DFT results

DFT (r2SCAN) run on NiAs-type NbS, (10-10) plane strained biaxially by +1.5% finished: unit-cell parameter c = 6.727 angstrom, ρ_calc = 6.555 g/cc, average nearest-neighbor distance = 2.536 angstrom, minimum first-shell coordination distance d_min of Nb = 2.536 angstrom, maximum first-shell Nb–neighbour separation r_max = 2.542 angstrom, strain along the (10-10) plane normal = -1.570 % [experimental value: unstrained NbS (NiAs type, P63/mmc): a = 3.32, c = 6.46 Å (with excess S, X-ray powder diffraction)]
DFT (r2SCAN) run on Ge3Se2Te (space group P2_1/m) (remark: doubtful) finished: unit-cell parameter c = 10.50 angstrom